compound	space group	functional	alloy formation enthalpy from the Fm-3m parent compounds Mg<sub>2</sub>Si and Ca<sub>2</sub>Si [meV/atom]
CaMgSi	F-43m	DFT-r2SCAN	-34.39